## (0001) face of 4H-SiC with one OH bound to each top Si atom, reaction O-H* + SiH3(NiPr2) → O-SiH3* + HNiPr2 (first ligand exchange), 0.98 nm² simulation cell
ωB97M-V//r²SCAN+rVV10 results
remark: not checked against measurements; includes a rearrangement after desorption; on the hexagonally stacked one of this polytype's two terraces; the by-product is still bonded
E_des (product): -0.25 eV

## interstitial N at the coincidence interface of tetragonal MoSi2(110) with β-Si3N4(0001), energetically preferred interstitial site, solute coverage of one atom per 0.53 nm², surface unit cells matched 3:1, relative rotation 29.9°, 3.1% and 2.8% strain on Si₃N₄
r2SCAN meta-GGA results
remark: not checked against measurements; an idealized interface, with no sites tried inside the Si3N4
ΔE for moving the solute from an interstitial site in bulk MoSi₂ to the segregation site (negative = downhill): -4.54 eV

## Al₇InN₈ (space group Cm), Se_N, ordered alloy, Wyckoff position 2a, coordinated by 4 Al at an average distance of 1.94 Å
HSE06 hybrid DFT results
distance between Se and its nearest neighbor Al in the +1 charge state: 2.33 Å
distance of the Se atom from the lattice site, charge +1: 0.12 Å

## monoclinic zirconium dioxide (space group P2₁/c), C_O, O site with Zr coordination number 3 and average bond distance 2.09 Å, supercell moment 0 μB for charge +4, 1 μB for charge +3
DD-r²SCAN results
remark: it has rearranged away from the named sites; the host also self-traps holes; such barriers missed their lab check, and real ones can be far lower
hole capture barrier E_b (classical, CCD, initial charge state q = +3): 0.50 eV
ΔE_b for h⁺ capture (Marcus), initial charge state +3: 0.48 eV

## dissociation of adsorbed N₂H₄ into 2 adsorbed NH₂ on Mo(321) at a F precoverage of 10.8 nm⁻², periodic surface cell of 1.11 square nanometres
optB88-vdW//rev-vdW-DF2 results
remark: the same calculation in rev-vdW-DF2 missed its lab check on clean surfaces' barriers
reverse activation barrier from the separately adsorbed products: 2.71 eV
E_TS(covered) − E_TS(clean), both relative to the gas phase: 1.06 eV

## C (space group Fd-3m), Al on C's site next to S on C's site, charge 0, spin 1/2, about Cs symmetry, nucleus: C with 4 C at 1.48 to 1.55 Å, 2.64 Å from the atom with the most spin, mean of 2 alike
HSE06 hybrid DFT results
smallest-magnitude principal value of the ¹³C hyperfine tensor: 6.11 MHz
¹³C hyperfine principal value A_2 (intermediate in magnitude): 6.63 MHz
largest-magnitude principal component of the carbon-13 HFC tensor: 15.1 MHz
core-polarization contribution to the ¹³C isotropic hyperfine coupling constant: -1.11 MHz

## Ru/o-HfO₂/Ru stack in short circuit ((111)-oriented Pca2_1 film, (0001)-oriented metal), 6 cation planes thick, hcp Ru strained to fit the film, abrupt single-domain model, polarization counted from cubic fluorite, with 1/2 O removed and 1/2 N added for each outermost cation at its top interface, polarized away from the top interface, planes counted from the interface that the polarization points away from
r²SCAN+rVV10 results
remark: not checked against measurements
mean Bader charge per cation in cation plane 1: 2.53 e
mean Bader charge per cation in cation plane 2: 2.66 e
mean Bader charge per cation in cation plane 3: 2.66 e
mean Bader charge per cation in cation plane 4: 2.66 e
mean Bader charge per cation in cation plane 5: 2.66 e
mean Bader charge per cation in cation plane 6: 2.51 e

## amorphous Ga-Zn oxide (Ga:Zn = 2:1), O atom (bonded to 2 Ga and 1 Zn at 1.84 to 2.07 Å) (the higher in coupling of 2 such), defect-free, quenched sample 5
HSE06 on r²SCAN geometries results
remark: such values missed their lab check; a learned potential made the glass
¹⁷O C_Q: 5.65 MHz

## bare Co(0001), surface Co atom (bonded to H and 9 Co, and to C of the adsorbate; 0.1 Å above the adsorbate-free surface's top heavy atom) beside intact adsorbed AlMe2Cl, coverage 1.19 per nm²
r²SCAN ΔSCF on r²SCAN+rVV10 geometries results
remark: its lab check passed, but had no case like this; partly dissociated, with a bond stretched by over 18%; its calibration, in a metal, may not carry over; at best metastable, as a reacted form is lower; about the mean of a spin-split line
E_B(Co 2p3/2) (E_F = 0, calibrated to one experimental line): 778.34 eV

## hydroxylated monoclinic HfO2(-111), with 2.3 terminal OH and 2.3 bridging OH per nm², band of the Hf-O stretch of OH bonded to Hf (mixed with the motion of the slab's own bonds; one mode per cell) at the reacting site before the step O-H* + Ru(EtCp)(dmpd) → O-Ru(EtCp)* + Hdmpd (dmpd = 2,4-dimethylpentadienyl), 1.3 nm² cell
r²SCAN+rVV10 results
remark: such values missed their lab check in r2SCAN+rVV10; less sure, as it couples to atoms that were held
harmonic wavenumber: 538 cm^-1

## bare β-Ga2O3(010), ordered monolayer of the phosphonic acid C8H19O3P (R-PO(OH)2 → RPO3H* + H*, R = octyl, H* on a surface anion), 2.91 molecules per nm², 2 per cell
BEEF-vdW on rev-vdW-DF2 geometries results
remark: this kind of calculation missed its lab check; such changes were mostly too negative; protons moved, so the layer isn't quite the equation's product; includes a rearrangement of the surface
work function shift ΔΦ on coating (vacuum-level step, excluding band bending): -0.98 eV

## aqueous Ge–O bond-breaking reaction between H2O and Ge(OH)₃-OSiH₃ (a molecular model of the oxide of SiGe), 1 extra explicit H2O, pure water, associative mechanism
LC-ωPBE-D3(BJ)/SMD//B3LYP-D4 results
remark: this method missed its lab check; in ωB97M-V/SMD it lies below a neighboring minimum, so is no barrier from that side
first transition-state free energy referenced to the reactants at infinite separation (germanium–oxygen bond formation, 25 °C): 36.4 kJ/mol

## gas-phase oxidative addition of SiH₄ to RuH₂(PF₃)₃ to form RuH₃(SiH₃)(PF₃)₃
ωB97X-D3(BJ) results
remark: an atom bridges the metal and another atom in the product; the path may end in a higher isomer of the product
distance in the product between the formerly bonded Si and H atoms: 3.94 Å
Si–H Mayer bond order in the product (broken bond): 0.00
interatomic distance R(Ru-Si) of the newly created bond in the product: 2.49 Å
Mayer bond order (MBO) of the newly formed Ru–Si bond in the product: 0.60
interatomic distance R(Ru-H) of the newly created bond in the product: 1.63 Å
Mayer bond order (MBO) of the newly formed Ru–H bond in the product: 0.81

## α-cristobalite SiO₂(101) slab with 4.9 single Si–OH groups per square nanometer of surface, reaction La-O-H* + ZnEt2 → La-O-ZnEt* + C2H6 (next cycle's ligand exchange; following O-H* + LaCp3 → O-La(C5H5)2* + CpH and then O-La(C5H5)2* + H2O → O-La(C5H5)(OH)* + CpH and then O-La(C5H5)(OH)* + H2O → O-La(OH)2* + CpH; the grafted La is bonded to two O and two OH of the surface), computational cell spanning 1.63 nm^2
r²SCAN+rVV10 results
remark: other bonds change too; the starting surface has a lower form
zero-point energy correction to the activation barrier from the adsorbed state: -0.13 eV

## the reaction Ni(acac)2* + H* → Ni(acac)* + Hacac* on Al-terminated NiAl(100), Hacac: acetylacetone (enol), acac: acetylacetonate
optB88-vdW//rev-vdW-DF2 results
remark: the same calculation in rev-vdW-DF2 missed its lab check; the path may rise further; an H atom lies under the surface at this top, so a lower path may exist; the barrier may be far too high, as the path may not begin at the reactant's lowest pose; only an estimate, as no saddle converged
activation energy E_a (reference: reactants adsorbed separately): 2.75 eV

## amorphous InGaZnO4, In atom (bonded to 5 O; 3.27 Å from the defect) at interstitial H (charge +1; as a hydroxyl; nearest metals In at 2.5 Å, Zn at 2.5 Å, Zn at 2.5 Å, Ga at 2.8 Å and Zn at 3.1 Å)
r2SCAN meta-GGA results
remark: such values missed their lab check, which had only other elements; a learned potential made the glass
QCC C_Q for In-115: 188 MHz
asymmetry parameter of the nuclear quadrupole interaction: 0.10

## heavily Ge-doped α-Ga₂O₃ (R-3c), [Ge] = 6.5×10²⁰ cm⁻³ (1.56% of Ga sites), periodically repeated neutral dopants, lattice constants fixed at the undoped r2SCAN values
r2SCAN meta-GGA results
remark: not checked against measurements
⟨Δa/a⟩ expected on full cell relaxation: 0.115 %
stress-free strain along c: 0.104 %
basal-plane strain upon cell relaxation: 0.120 %
fractional lattice constant change divided by dopant number density: 1.77 Å^3
theoretical shift in band-gap energy when only the dopants' lattice strain is included: -0.039 eV

## monoclinic HfO₂(010) sandwiched between TiN(001) electrodes, O atom (bonded to 3 Hf at 2.02 to 2.13 Å; 2.7 Å from the defect's centre; 4.5 Å into the monoclinic HfO2(010) from the electrode's outer plane) at interstitial C (2.1 Å into the monoclinic HfO2(010) from the electrode's outer plane) in a stack
r²SCAN ΔSCF results
remark: atoms' shifts narrowly missed their lab check; one small model of the interface; the stack has a lower, rebuilt form; includes a wider rearrangement of the stack; atoms move off their sites
E_B(O 1s, with defect) − E_B(O 1s, same atom without defect): -1.19 eV

## HNMe2 adsorbed on bare tetragonal W2N(001), of the β-Mo2N type, non-dissociative adsorption, θ = 0.68 nm⁻²
r²SCAN+rVV10 results
remark: the surface is metastable, as it has a lower form
E_def(surface): 0.12 eV
molecular deformation energy on adsorption: 0.04 eV
interaction energy between the deformed adsorbate and the deformed surface: -1.97 eV
non-local dispersion part of the adsorption energy: -0.38 eV

## amorphous Al₂O₃/amorphous InGa₃Zn₂O₈ heterostructure, Al atom (bonded to 4 O at 1.76 to 2.02 Å and 1 S at 2.26 Å; bonded to the added S; 0.1 Å into the amorphous InGa3Zn2O8 from the interface) at an O vacancy with added S (charge 0; 0.6 Å into the amorphous Al2O3 from the interface) in a stack
PBEsol ΔSCF on HSE06 geometries results
remark: atoms' shifts narrowly missed their lab check; one small model of the interface; includes a wider rearrangement of the stack; the frozen core made Al's shifts 12% off in test molecules; includes this model's interface dipole
aluminum 2p binding energy minus its average over the interior of the amorphous Al₂O₃ lacking the defect: -0.54 eV
initial-state contribution to the Al 2p core-level shift relative to the mean line position inside defect-free amorphous Al₂O₃: -0.14 eV
Al 2p binding energy shift arising from final-state effects, relative to the average line inside the amorphous Al₂O₃ in the absence of the defect: -0.40 eV

## the gas-phase silylation ScBr3 + Si2Cl6 → Sc(SiCl3)Br2 + SiBrCl3
ωB97M-V//ωB97X-D3(BJ) results
remark: not checked against measurements
singlet TS enthalpy relative to isolated reactants (T = 298 K): 68.1 kJ/mol

## gaseous Co(SiH3)(CO)3⁺, doublet, rearranged, cation of: tricarbonyl(silyl)cobalt
ωB97X-D3(BJ) results
internuclear separation R(Co–Si): 2.392 Å
minimum Co-C distance: 1.852 Å

## Ta(110) (clean surface), reacted SiH3(NiPr2) (split into C6H14NSi (on Ta) and 3 × H (on Ta)), surface concentration Γ = 0.81 nm⁻²
r²SCAN on r²SCAN+rVV10 geometries results
remark: other products may be lower
work function (WF) of the surface with the adsorbed species: 4.20 eV

## a-In-Ga-O (cation ratio In:Ga = 1:1), O atom (bonded to 2 In and 1 Ga; 3.55 Å from the defect) at an O vacancy holding two H (charge +2; as one H on metal and a hydroxyl; the missing O was bonded to 2 In and 2 Ga; nearest metals Ga at 2.0 Å, In at 2.3 Å, Ga at 2.3 Å, In at 3.0 Å and In at 3.3 Å)
LAK on r²SCAN geometries results
remark: such values missed their lab check; a learned potential made the glass
¹⁷O C_Q: 5.83 MHz